GeSi3O8 (Cmmm, no. 65) | GGA-PBE | hole effective mass mh* harmonically averaged over directions 1.311 mₑ
Al2GaSb3 (Imm2, no. 44), uniaxially strained by +0.75% along [010] | GGA-PBEsol | hole effective mass mh* harmonically averaged over directions 0.129 mₑ | strain energy 0.377 meV/atom | tension-positive uniaxial stress 0.577 GPa
cubic SrTiO3 (Pm-3m), at 3 GPa | GGA-PBE (remark: doubtful) | hole effective mass mh* harmonically averaged over directions 1.138 mₑ
SnTiCa2O6 (P4/mmm, no. 123), under 6 GPa | GLLB-SC (remark: doubtful) | hole effective mass mh* harmonically averaged over directions 1.432 mₑ
open-framework silicon (Si24) | vdW-DF-C09 | hole effective mass mh* harmonically averaged over directions 0.297 mₑ; vs experiment: Si (Fd-3m): hole mass 0.52 m_e
brookite titanium dioxide (Pbca, no. 61), under uniaxial strain of -3% in the [001] direction, other dimensions fixed | GGA-PBE | hole effective mass mh* harmonically averaged over directions 1.545 mₑ | strain energy 9.885 meV/atom | tension-positive uniaxial stress -9.429 GPa; vs experiment: unstrained TiO2 (anatase, I41/amd): hole mass 0.8 m_e (298 K)
InSc4Y2N7 (R3m, no. 160) | GGA-PBEsol (remark: doubtful: the gap is so narrow that the bands may be inverted) | hole effective mass mh* harmonically averaged over directions 0.627 mₑ
Ge4SSe3 (Pmm2, no. 25) | LDA (remark: doubtful) | hole effective mass mh* harmonically averaged over directions 0.104 mₑ
Cd3SeTe2 (Cm, no. 8), uniaxially strained by +0.5% along [001] | GGA-PBEsol (remark: doubtful: the differences between the cells may be largely numerical noise or rounding) | hole effective mass mh* harmonically averaged over directions 0.123 mₑ
cubic potassium hexachlorostannate | optB88-vdW (remark: doubtful) | hole effective mass mh* harmonically averaged over directions 1.525 mₑ
AlGa3O6 (Cm, no. 8), uniaxially strained by +1% along [010] | LDA | hole effective mass mh* harmonically averaged over directions 4.000 mₑ
ZrGeO4 (zirconium germanate) (P-4m2, no. 115) | r²SCAN (remark: doubtful) | hole effective mass mh* harmonically averaged over directions 1.578 mₑ
CsAgO (I4/mmm) | GGA-PBE (remark: doubtful) | hole effective mass mh* harmonically averaged over directions 2.699 mₑ
Ga2AlIn3Se6, two-dimensional structure, both in-plane lattice constants changed by +2.4% | GGA-PBEsol | hole effective mass mh* harmonically averaged over directions 2.399 mₑ | strain energy 8.422 meV/atom | average in-plane stress (tensile positive) 1.710 N/m
HfSiO4 (hafnium silicate) (Fmmm, no. 69), uniaxially strained by -1.6% along [010] | optB88-vdW (remark: doubtful) | hole effective mass mh* harmonically averaged over directions 1.826 mₑ
AlB3N4 (Imm2, no. 44), under 4 GPa | PBE+D3(BJ) (remark: doubtful) | hole effective mass mh* harmonically averaged over directions 1.107 mₑ
Ta2O5 (Pmmn), -0.5% biaxial strain in the (100) plane | r2SCAN+D3(BJ) | hole effective mass mh* harmonically averaged over directions 2.218 mₑ
InPO4 (indium phosphate) (P3121, no. 152) | r2SCAN+rVV10 (remark: doubtful: the result may have an error that comes from the set-up or the analysis) | hole effective mass mh* harmonically averaged over directions 6.195 mₑ
InS, sheet | r²SCAN (remark: doubtful) | hole effective mass mh* harmonically averaged over directions 4.616 mₑ
Ti2N2O (Cmc21, no. 36) | GGA-PBE (remark: doubtful) | hole effective mass mh* harmonically averaged over directions 1.850 mₑ
SrBa2Si6N2O12 (P3, no. 143) | GGA-PBE | hole effective mass mh* harmonically averaged over directions 2.023 mₑ
MoW3S4Se4 (Pm, no. 6), uniaxially strained by +0.75% along [010] | PBE+D3(BJ) | hole effective mass mh* harmonically averaged over directions 0.760 mₑ | strain energy 0.627 meV/atom | tension-positive uniaxial stress 1.526 GPa
SnSi2O6 (C222) | GGA-PBE (remark: doubtful) | hole effective mass mh* harmonically averaged over directions 1.959 mₑ
InSc2YN4 (Cm, no. 8) | GGA-PBEsol | hole effective mass mh* harmonically averaged over directions 0.410 mₑ